trigonal SnSSe (P3m1), uniaxially strained by +2.4% along [1-100] by PBE+D3(BJ) -> me* 0.32 mₑ
tetragonal KAuMnS2 (I-4m2) by DFT (PBE) (remark: not the ground state; doubtful: the gap is so narrow that the bands may be inverted) -> me* 0.14 mₑ
rhombohedral AlIn2GaO6 (R3) by DFT-LDA -> me* 0.24 mₑ
anatase (TiO2), -3% biaxial strain parallel to (110) by r2SCAN+rVV10 -> me* 0.58 mₑ; vs experimental value: unstrained TiO2 (anatase, I41/amd): electron mass 1 m_e (smallest effective mass, slightly oxygen-deficient)
MgAl2ZrO6 (P4/mmm) by SCAN -> me* 0.71 mₑ
orthorhombic BaMgTi2O6 (Pmm2) by DFT (PBE) (remark: doubtful) -> me* 1.02 mₑ
KLaZr2O6 (I-42m) by DFT (PBEsol) -> me* 3.17 mₑ
orthorhombic SrAl2Se4 (Cccm) by DFT (PBEsol) -> me* 0.21 mₑ
MoSe2, two-dimensional (2D) nanosheet, biaxially strained in plane by +0.75% by MS2 -> me* 0.49 mₑ
orthorhombic Ga2AlP3 (C222) by DFT (PBE) (remark: doubtful) -> me* 0.19 mₑ
trigonal Ga2SeS (P3m1), uniaxially strained by +2% along [1-100] by PBE+D3(BJ) -> me* 0.16 mₑ
trigonal Li2CuCl3 (P-3m1) by PW91 -> me* 0.43 mₑ
cubic Ba2ZrTiO6 (Fm-3m) by DFT (PBEsol) -> me* 0.59 mₑ
orthorhombic Ga2BP3 (Imm2), -1.5% biaxial strain parallel to (001) by PBEsol+D3(BJ) -> me* 0.29 mₑ
tetragonal SnCdO2 (P4mm), in the SnZnO2 lattice by PBE+D3(BJ) -> me* 0.34 mₑ
rhombohedral Cd3SSe2 (R3) by PBE+D3(BJ) -> me* 0.08 mₑ
antifluorite Li2Te (Fm-3m) by PBE+D3(BJ) -> me* 0.35 mₑ
rhombohedral PbCdSe2 (R-3m) by DFT (PBE) -> me* 0.20 mₑ
Hf2TiS6 (C2/m), +2% biaxial strain in the (001) plane, other dimensions held by PBE+D3(BJ) (remark: doubtful) -> me* 0.77 mₑ
orthorhombic Sr2HfTiO6 (Pmm2) by SCAN -> me* 1.33 mₑ
Mg2ZnO3 (P-3m1), +3% biaxial strain in the (0001) plane, other dimensions held by PBE+D3(BJ) -> me* 0.28 mₑ
tetragonal MgZnSe2 (P-4m2), +1% biaxial strain parallel to (100) by DFT (PBE) -> me* 0.14 mₑ
trigonal CdZnSe2 (P3m1), uniaxially strained by +1.5% along [0001] by GLLB-SC -> me* 0.11 mₑ
K3Sb (P63/mmc) by DFT (PBE) -> me* 0.11 mₑ